Calculated properties

In₂B₃N₅ (space group No. 119) was studied in GGA-PBEsol (remark: doubtful), where its hole effective mass (harmonic mean over directions) equals 0.405 m_0.
cubic HfV₂ (with the lattice vectors of TaV₂) was studied in PET-OMat-S (machine-learned potential) (remark: without LO-TO splitting), where its highest optical phonon frequency at Γ equals 318 cm^-1.